First-principles data

formula & symmetry & method & remark & E − E(P$\bar{3}$m1 order, 8% unlike pairs) [meV atom⁻¹] \\
\hline
Nb$_2$CN & P3m1, no. 156 & WC & doubtful: it includes the strain energy of another functional's geometry & -15.51 \\